Compound  Symmetry  System  Method  Result
Au2CaSi2  I4/mmm  -  PET-MAD-S 1.6 (machine-learned potential)  enthalpy of formation -0.50 eV/atom
Sn2S3Se  P3m1  +3% biaxial strain in the (0001) plane  r2SCAN+D3(BJ)  out-of-plane strain normal to (0001) -2.423 %